{"formula": "RuAl(110) (clean surface)", "case": "surface Ru atom (bonded to 6 Al and 4 Ru, and to C and Si of the adsorbate; 0.3 Å above the adsorbate-free surface's top heavy atom) beside reacted SiMe3(NHSiMe3) (split into C5H16NSi2 (on Ru) and CH3 (on Ru)), coverage 1.00 per nm²", "xc": "r2SCAN+rVV10", "remark": "other products may be lower", "shortest Ru–Al bond length [Å]": 2.59, "distance from Ru to its farthest bonded Al neighbor [Å]": 2.82, "shortest Ru–Ru bond length [Å]": 2.84, "largest bonded Ru–Ru distance [Å]": 3.21, "substrate–adsorbate bond distance d(Ru–C) [Å]": 2.21, "substrate–adsorbate bond distance d(Ru–Si) [Å]": 2.44}